* monoclinic Ru4CuPtAl6 [C2/m]: SCAN (remark: doubtful: it includes the strain energy of another functional's geometry) enthalpy of mixing ΔH_mix from the Cmmm end members Ru2PtAl3 and Ru2CuAl3 -23.61 meV atom⁻¹